Calculated properties

| crystal | symmetry | case | theory | remark | result |
|---|---|---|---|---|---|
| cubic V2MoRu | Fm-3m | - | mBEEF | doubtful | mean Fermi velocity 2.718 10⁵ m/s |
| triclinic K6B2AsP3 | P1 | - | MACE-MPA-0 (machine-learned potential) | - | transverse speed of sound in a polycrystal 2.095 km/s; elastic Debye temperature 225.3 K |
| CuRh3 | I4/mmm | - | optPBE-vdW | - | volume 13.7 Å³ per atom |
| tetragonal Fe3Ni4Ga | P4/mmm | - | r²SCAN | - | volume 11.4 Å³ per atom |
| tetragonal BaMgO2 | P4/mmm | - | LDA | doubtful: the gap is so narrow that the bands may be crossed or inverted | computed band gap 0.04 eV |
| tetragonal Rh3Co2 | I4/mmm | - | PBEsol | - | density of states within about 0.4 eV of the Fermi level 1.505 states/eV per atom; spin polarisation near the Fermi level -2.91 %; largest spin moment on one atom 1.462 μB |
| monoclinic Na5HBr3F | Cm | - | r²SCAN | - | volume 21.5 Å³ per atom |
| TaNbP2 | Pmm2 | -1.5% biaxial strain in the (010) plane | r²SCAN | - | longest distance from Ta to its first shell of neighbours 2.529 Å; strain normal to the (010) plane 1.244 % |
| rhombohedral Sn2GeSi2 | R-3m | - | PBEsol | - | formation energy 0.14 eV per atom |
| orthorhombic Na2LiBrI2 | Cmcm | - | r2SCAN+D3(BJ) | doubtful: it includes the strain energy of another functional's geometry | energy of mixing from Na3BrI2 and Li3BrI2 in the I4/mmm structure 7.969 meV/atom |
| trigonal K3H2F | P-3m1 | - | PET-MAD-S 1.6 (machine-learned potential) | - | formation energy -1.18 eV per atom |
| hexagonal Zr6GaSi | P-6m2 | - | HSE06 | doubtful: it includes the strain energy of another functional's geometry | formation energy -0.35 eV per atom |
| hexagonal CaGa2Si2 | P6_3/mmc | keeping the CaAl2Si2 lattice | HISS | doubtful | density of states within about 0.2 eV of the Fermi level 0.157 states/eV per atom |
| tetragonal LiNaMoO4 | I-4 | - | BEEF-vdW | without LO-TO splitting | highest zone-center phonon 866 cm⁻¹ |
| Sr2Ca2SbBiO | I4mm | +2% uniaxial strain along [001] | MACE-MPA-0 (machine-learned potential) | - | volume 29.3 Å³ per atom |
| hexagonal LuCuAl | P6_3/mmc | - | LDA | - | formation energy -0.38 eV per atom |
| tetragonal MgHgSe2 | P4/mmm | - | PET-OMat-S (machine-learned potential) | - | highest zone-centre vibration of the computed cell 158.7 cm⁻¹; energy of mixing from MgSe and HgSe in the Fm-3m structure 41.56 meV/atom |
| rhombohedral Ge3Si7 | R3m | - | LDA | - | formation energy 0.01 eV per atom |
| KCuO2 | Cmcm | - | PBEsol+DMFT | - | largest lasting moment of a d shell in the paramagnet 0.000 μB; largest instantaneous moment of a d shell 0.826 μB |
| orthorhombic Mg2ZrO4 | Pbam | keeping the Mg2TiO4 lattice | PBEsol | - | mean distance to the nearest neighbour 2.002 Å; mean distance from the Zr site to its 6 nearest neighbours 2.052 Å |
| monoclinic InGa2PAs2 | Cm | - | r²SCAN | - | bulk modulus 71 GPa |
| TlSnGaF6 | P3 | - | r²SCAN | - | formation energy -2.52 eV per atom |
| hexagonal InGaBP3 | P6_3mc | -3% (0001) biaxial strain, out-of-plane dimension fixed | HSE06 | - | computed band gap 0.55 eV |
| InGaAl2Sb4 | P-42m | - | r²SCAN | - | electron effective mass 0.13 electron masses |
| stannite Cu2HgSnSe4 | I-42m | sheared by +3% between the [001] and [110] axes | r²SCAN | - | lowest optical phonon at the zone centre (negative if imaginary) 35.83 cm⁻¹ |
| rutile ruthenium dioxide | - | - | r²SCAN | - | resistivity times mean free path, ρλ (along c) 14.77 10⁻¹⁶ Ω m² |
| cubic TaRhCoCu | F-43m | - | r²SCAN | - | volume 13.2 Å³ per atom |
| GaAl4Sb5 | I-4 | - | LDA | - | volume 28.6 Å³ per atom |
| tetragonal BaCaO2 | P4/mmm | - | HSE06+BSE | - | refractive index at 589 nm with excitons 2.059 |
| trigonal ZnHgTe2 | P3m1 | -3% (11-20) biaxial strain | Stillinger-Weber (force field) | without LO-TO splitting | highest zone-center phonon 277 cm⁻¹ |
| monoclinic RbPBr6 | C2/m | - | r²SCAN | - | hole mass (harmonic mean over directions) 1.022 m_e; shear modulus (Hill average) 3.62 GPa; Young's modulus (Hill average) 9.64 GPa; Poisson's ratio (Hill average) 0.330; longitudinal speed of sound in a polycrystal 2.001 km/s |
| CrB | Cmcm | - | r²SCAN | - | lowest optical phonon at the zone centre (negative if imaginary) 287.6 cm⁻¹ |